DFT results

When Cs2RbTlCl4 (No. 139) is calculated with PET-OMAD-S (machine-learned potential), the lowest optical-branch frequency at the BZ center (negative for an imaginary mode) is -56.06 cm-1.